DFT results

We ran DD-r2SCAN on a bismuth substitutional on yttrium in cubic Y$_2$O$_3$ (Ia-3, No. 206) (Y site, CN = 6 (O), d$_{avg}$ = 2.28 Å, M = 0 μB (q = -2), 1 μB (q = -3), metastable at q = -3) (remark: one charge is never the lowest (negative U); such barriers missed their lab check, and real ones can be far lower) and found that its classical capture barrier from the configuration-coordinate curves (electron capture at charge -2) is 0.20 eV.